{"formula": "bare β-Si3N4(0001)", "case": "C atom (in C8H12Pt; bonded to 3 H and Pt; C-Pt 2.05 Å) of reacted Pt(MeCp)Me3 (split into C9H15Pt (on N and Si) and H (on N)), coverage 0.67 per nm²", "xc": "HSE06 ΔSCF on r2SCAN+rVV10 geometries", "remark": "not checked against measurements; the surface is metastable, as it has a lower form; other products may be lower", "core-level C 1s binding-energy shift (relative to C bonded to 3 H and Pt in gaseous Pt(MeCp)Me3) [eV]": 0.32}
{"formula": "hydroxylated α-Al2O3(0001), with 15.3 bridging OH per nm²", "case": "C atom (bonded to 3 H and C; one of 6 alike) of intact adsorbed Al(OiPr)3, coverage 0.73 per nm²", "xc": "PBEsol ΔSCF on r2SCAN+rVV10 geometries", "remark": "not checked against measurements", "core-level C 1s binding-energy shift (relative to C bonded to 3 H and C in gaseous Al(OiPr)3) [eV]": -1.07}